First-principles data

Crystal	Space group	Method	Result
Y5RhS4	I4/mmm	r²SCAN	(ρλ)_max (worst transport axis) 38.8 ×10⁻¹⁶ Ω m²
YZr2Ru	Immm	r²SCAN	(ρλ)_max (worst transport axis) 16.0 ×10⁻¹⁶ Ω m²
MnCo2Zn2	R-3m	r²SCAN	(ρλ)_max (worst transport axis) 13.9 ×10⁻¹⁶ Ω m²; charge-current spin polarization Pj 70 %
PdIn4Ga	I41/amd	r²SCAN	(ρλ)_max (worst transport axis) 14.5 ×10⁻¹⁶ Ω m²
PdTeSe	Pmn21	r²SCAN	(ρλ)_max (worst transport axis) 35.2 ×10⁻¹⁶ Ω m²
SrRh2Zn9	I41/amd	r²SCAN	(ρλ)_max (worst transport axis) 18.7 ×10⁻¹⁶ Ω m²
MgAgAu	Cmcm	r²SCAN	(ρλ)_max (worst transport axis) 13.2 ×10⁻¹⁶ Ω m²
Ca2Ni3IrP4	P-4m2	r²SCAN	(ρλ)_max (worst transport axis) 28.0 ×10⁻¹⁶ Ω m²
Y3TaRu4	P4/mmm	r²SCAN	(ρλ)_max (worst transport axis) 20.5 ×10⁻¹⁶ Ω m²
Sc6RuBi2	P-62m	r²SCAN	(ρλ)_max (worst transport axis) 42.2 ×10⁻¹⁶ Ω m²; charge-current spin polarization Pj 29 %
Dy5Si3C	P63/mcm	r²SCAN	(ρλ)_max (worst transport axis) 59.7 ×10⁻¹⁶ Ω m²
CrCo2Os	Cmcm	r²SCAN	(ρλ)_max (worst transport axis) 21.8 ×10⁻¹⁶ Ω m²; charge-current spin polarization Pj 24 %
Pd4CuAl5	P4/mmm	r²SCAN	(ρλ)_max (worst transport axis) 15.1 ×10⁻¹⁶ Ω m²
Ba2Zn3Al4Ge	P-4m2	r²SCAN	(ρλ)_max (worst transport axis) 45.3 ×10⁻¹⁶ Ω m²
Y2Fe7	R-3m	r²SCAN	(ρλ)_max (worst transport axis) 25.6 ×10⁻¹⁶ Ω m²; charge-current spin polarization Pj 65 %
Ag3Au12Zn	P4/mmm	r²SCAN	(ρλ)_max (worst transport axis) 10.8 ×10⁻¹⁶ Ω m²
ZrNiSi2	Cmcm	r²SCAN	(ρλ)_max (worst transport axis) 53.4 ×10⁻¹⁶ Ω m²
LaMg3Ni8	R3m	r²SCAN	(ρλ)_max (worst transport axis) 31.6 ×10⁻¹⁶ Ω m²; charge-current spin polarization Pj 15 %
Dy5Tl3	I4/mcm	r²SCAN	(ρλ)_max (worst transport axis) 73.9 ×10⁻¹⁶ Ω m²
LaMgSn	P63/mmc	r²SCAN	(ρλ)_max (worst transport axis) 85.6 ×10⁻¹⁶ Ω m²
Sc2ZnGa2	C2/m	r²SCAN	(ρλ)_max (worst transport axis) 26.1 ×10⁻¹⁶ Ω m²; charge-current spin polarization Pj 14 %
VFeCo4Ga2	R-3m	r²SCAN	(ρλ)_max (worst transport axis) 472 ×10⁻¹⁶ Ω m²
Cu3TiTe2Se2	Cmm2	r²SCAN	(ρλ)_max (worst transport axis) 67.6 ×10⁻¹⁶ Ω m²
Y2CuGa3	P3m1	r²SCAN	(ρλ)_max (worst transport axis) 109 ×10⁻¹⁶ Ω m²